Computed values

Ca4IrZn [C2/c], (001) surface, 5.5 Å film / GAM / work function: 2.61 eV